DFT results

- wurtzite AlN (P63mc), Ni on Al's site, neutral, 3 unpaired electrons: DFT-r2SCAN d(Ni–N) for the 3 closest N atoms 1.94 Å, Ni–N stretching force constant for the 3 nearest N neighbors 6.9 eV/Å², Ni–N distance (4th nearest N atom) 1.95 Å, Ni–N stretching force constant for the 4th nearest N atom 6.2 eV/Å²